{"formula": "PdHg", "sg": "Pm-3m", "xc": "r2SCAN", "α_sol (flat surface) [%]": 33, "−ε_1/ε_2 at 633 nm": 0.43, "reflectance (633 nm) [%]": 55, "daylight transmittance at a film thickness of 10 nm [%]": 40}